Simulation summary

* Zn2AsI (space group I-42d, No. 122): r2SCAN meta-GGA volume 27 Å³/atom
* HfNiGa (space group P-62m): r2SCAN meta-GGA magnetic moment 0.0 μB/atom